Calculated properties

optB88-vdW gives the point defect Zr_Hf (site 1 of 2) in ordered Hf0.75Ti0.25N [Pmmm] (1 in 12) an electronic density of states near the Fermi level (within about 0.4 eV) of 0.341 states/eV per atom.
r²SCAN gives ordered Hf0.5Ti0.5SnS4 [C2/m] (remark: doubtful: it includes the strain energy of another functional's geometry) an E_f of -1.03 eV atom⁻¹.
WC gives the ordered Ga0.125Al0.875 (11-20) surface [R-3m] (5.5 Å film) a density of states at the Fermi level of 0.384 states/eV per atom.
GFN1-xTB (tight binding) predicts that 1T-PtSe2 [P-3m1] (under +1.5% of biaxial strain in the (0001) plane) (remark: doubtful: the average over energy may be far from the value at the Fermi level itself, and can even change the other way) has an electronic density of states near the Fermi level (within about 0.4 eV) of 0.418 states/eV per atom.
r²SCAN gives the (11-20) surface of Al2GaP2As [P3m1] (3.9 Å film) an average nearest-neighbor distance of 2.303 Å, a film thickness (nucleus to nucleus) of 2.550 Å and a minimum atomic pair distance r_min of 2.276 Å.
HSE06@PBE predicts that the point defect V_Te^× in ordered W0.5Mo0.5SeTe [P-6m2] (24-atom cell) has a computed largest energy gap near the Fermi level of 0.714 eV and a computed HOMO-LUMO gap of 0.714 eV.
PBEsol gives the point defect V_Mg^× in magnesium oxide MgO [Fm-3m] (32-atom cell) an average outward displacement of the defect's nearest neighbors of 0.099 Å and a maximum displacement of a host atom from its unrelaxed position of 0.099 Å.
PET-MAD-S 1.6 (machine-learned potential) predicts that PdSeS [P21/c] (remark: doubtful: it relaxed to a cell whose proportions differ from the given one's by over 8%) has an average volume per atom of 21.8 Å³/atom.
PBE gives ordered Sn0.1Ge0.2Si0.7 [P1] a hole effective mass (harmonic mean over directions) of 0.183 m_e.
LDA predicts that Ga substituting for Si in YScSi2O7 [C2] (1 in 6) has a total magnetization of the cell of 1 μ_B and a maximum local spin moment of 0.423 μ_B.
PBE gives TiSiC2 [P3m1] (remark: doubtful) a static dielectric constant of 23.1.
PET-OMat-S (machine-learned potential) predicts that VCo3 [I4/mmm] has an E_f of -0.12 eV atom⁻¹.